Computed values

Task: estimate the hybrid DFT (HSE06) result for Si$_{3}$Ge$_{3}$N$_{8}$ in Pm (remark: doubtful: it includes the strain energy of another functional's geometry).
Answer: energy relative to the composition-weighted average of Si$_{3}$N$_{4}$ and Ge$_{3}$N$_{4}$ in their P63/m forms 14.64 meV per atom

Task: estimate the DFT (PBEsol) result for SiGe$_{5}$N$_{8}$ in Pm.
Answer: energy relative to the composition-weighted average of Si$_{3}$N$_{4}$ and Ge$_{3}$N$_{4}$ in their P63/m forms 9.197 meV per atom

Q: What does DFT (PBEsol) give for SiGe2N4 in P21/m?
A: The energy relative to the composition-weighted average of Si$_{3}$N$_{4}$ and Ge$_{3}$N$_{4}$ in their P63/m forms is 7.439 meV per atom.